DFT results

With PBEsol, we obtain for BaYPt2P2 in P-3m1 an enthalpy of formation of -1.26 eV/atom.